Simulation summary

Calculations on Sc12TiAl3 (P4/mmm) with GGA-PBEsol yield a density of states within about 0.4 eV of the Fermi level of 1.299 states/eV per atom. With N12, we obtain for the (010) surface plane of Rh5Sn (Cmmm) (5.8 Å thick film) (remark: doubtful: it includes the strain energy of another functional's geometry) a surface energy of 2.57 J/m². Calculations on Al8Sb3P5 (C2) with DFT-LDA (remark: doubtful: it includes the strain energy of another functional's geometry) yield a formation energy of -0.30 eV per atom. Calculations on BaSr2CrF8 (P-1) with PBEsol+U yield a largest spin moment on one atom of 3.812 μB.